TaNb3P4 (Cc) (Cc order with 38% unlike pairs) was studied in HSEsol (remark: doubtful: it includes the strain energy of another functional's geometry), where its total-energy difference E − E(ordered C2) equals -0.073 meV atom⁻¹.

Ti2SiGe3 (Pc, no. 7) was studied in MACE-MPA-0 (machine-learned potential), where its total-energy difference E − E(ordered C2) equals -3.626 meV atom⁻¹.

Nb4AsP3 (Cc, no. 9) (Cc order with 50% unlike pairs) was studied in r²SCAN (remark: doubtful: it includes the strain energy of another functional's geometry), where its total-energy difference E − E(ordered C2) equals -1.194 meV atom⁻¹.

Within r2SCAN+D3(BJ), Cd2Sn2AsP3 (Fmm2, no. 42) (remark: doubtful: it includes the strain energy of another functional's geometry) is found to have a total-energy difference E − E(ordered C2) of 24.30 meV atom⁻¹.

Within GGA-PBEsol, ScInSi2O7 (C2/m, no. 12) is found to have a total-energy difference E − E(ordered C2) of -1.639 meV atom⁻¹.

TiIrBr6 (C2/c, no. 15) was studied in GGA-PBEsol (remark: doubtful: it includes the strain energy of another functional's geometry), where its total-energy difference E − E(ordered C2) equals -25.64 meV atom⁻¹.

Within SCAN, TaNbP2 (P1, no. 1) (remark: doubtful: it includes the strain energy of another functional's geometry) is found to have a total-energy difference E − E(ordered C2) of -0.223 meV atom⁻¹.

Within GGA-PBEsol, Li2TaNbO6 (C2/c, no. 15) is found to have a total-energy difference E − E(ordered C2) of -0.183 meV atom⁻¹.